Calculated properties

Experiment gives FeSb2O4 (schafarzikite, P42/mbc) a density of 5.53 g/cm³ (single crystal). At the r2SCAN+U level, FeSb2O4 [P42/m] shows an energy above hull of 136 meV/atom, a density of 5.12 g/cm³ and a formation energy with spin-orbit coupling of -1.369 eV/atom.
At the r2SCAN level, CrPd6Sn [P4/mmm] shows a bulk modulus of 166 GPa.
According to r2SCAN, BaPa2F11 [Ibam] has a plasma frequency of 0.13 eV, a rms Fermi velocity of 0.17 ×10⁵ m/s, a resistivity times mean free path of 486 ×10⁻¹⁶ Ω m², a lowest plasma frequency of 0.05 eV, a highest plasma frequency of 0.18 eV and a resistivity times mean free path along best axis of 284 ×10⁻¹⁶ Ω m².
At the r2SCAN level, V5Ni4Pd [P4/mmm] shows a nearest neighbours (V–Ni) of 2.55 Å, a nearest neighbours (Ni–Ni) of 2.56 Å, a nearest neighbours (Pd–Pd) of 2.56 Å and a nearest neighbours (V–V) of 2.56 Å.
According to r2SCAN+U, Li2Mn3SnO8 [Cmc21] has an electrons per atom (filled shells, Mn 3d) of 4.9, a band centre from the valence band top (filled shells, Mn 3d) of -4.19 eV, an electrons per atom (filled shells, Sn 5s) of 0.6, a band centre from the valence band top (filled shells, Sn 5s) of -7.28 eV, an electrons per atom (filled shells, Sn 5p) of 0.9 and a band centre from the valence band top (filled shells, Sn 5p) of -4.92 eV.
At the r2SCAN+U level, CrTiVO6 [P42nm] shows a density of 4.55 g/cm³.
According to r2SCAN, SrCaAg2P2 [P-3m1] has a mean electron mass of 0.66 electron masses.
At the r2SCAN with spin–orbit coupling level, Sr3GeH2 [Cmcm] shows a valence spin splitting of 0.00 meV, a valence spin splitting coefficient α of 0.00 eV Å, a conduction spin splitting of 0.00 meV and a conduction spin splitting coefficient α of 0.00 eV Å.